1. 4H-SiC, complex of substitutional N on the C site and O in an interstitial position (N_C–O_i), 4H polytype, charge 0, spin 1/2, on the quasi-cubic site of C, about Cs symmetry, nucleus: Si with 1 N at 1.81 Å and 3 C at 1.87 Å, 2.73 Å from the atom with the most spin: HSE06 (remark: this charge is never the stable one; rough, as it's sensitive to the k-mesh; the isotropic part lacks core polarization) ²⁹Si isotropic hyperfine coupling constant -9.43 MHz, anisotropic part b of the silicon-29 hyperfine interaction (where A∥ = a + 2b) -3.02 MHz
2. diamond cubic Si (Fd-3m), complex of substitutional Au and H in an interstitial position (Au_Si–H_i), charge 0, spin 1, about Cs symmetry, nucleus: Si with 1 H at 1.69 Å, 3 Si at 2.33 to 2.35 Å and 1 Au at 2.55 Å, 2.55 Å from the atom with the most spin: r2SCAN on HSE06 geometries (remark: the ground state is unsure; the isotropic part lacks core polarization) ²⁹Si isotropic hyperfine coupling constant -6.44 MHz, anisotropic part b of the silicon-29 hyperfine interaction (where A∥ = a + 2b) -5.93 MHz
3. beta-Si3N4, complex of substitutional B on the Si site and a vacancy on the N sublattice (BSi–VN), charge +1, spin 1/2, on the N site with 3 Si at a mean 1.73 Å, about Cs symmetry, nucleus: Si with 3 N at 1.69 to 1.70 Å, with the most spin, mean of 2 alike: DD-PBE0 on HSE06 geometries (remark: this charge is never the stable one; the isotropic part lacks core polarization) ²⁹Si isotropic hyperfine coupling constant -213 MHz, anisotropic part b of the silicon-29 hyperfine interaction (where A∥ = a + 2b) -24.5 MHz
4. α-quartz SiO2 (P3221), complex of substitutional Ge on the Si site and the O self-interstitial (Ge_Si–O_i), charge +1, spin 1/2, about C1 symmetry, nucleus: Si with 4 O at 1.61 to 1.64 Å, 3.22 Å from the atom with the most spin: HSE06 (remark: the isotropic part lacks core polarization) ²⁹Si isotropic hyperfine coupling constant -0.34 MHz, anisotropic part b of the silicon-29 hyperfine interaction (where A∥ = a + 2b) -0.36 MHz
5. sinoite (Si2N2O), substitutional Ge on the Si site (GeSi), charge -1, spin 1/2, about C1 symmetry, nucleus: Si with 1 O at 1.61 Å and 3 N at 1.73 to 1.75 Å, 2.99 Å from the atom with the most spin: r2SCAN on HSE06 geometries (remark: this charge is never the stable one; the isotropic part lacks core polarization) ²⁹Si isotropic hyperfine coupling constant 10.5 MHz, anisotropic part b of the silicon-29 hyperfine interaction (where A∥ = a + 2b) -0.98 MHz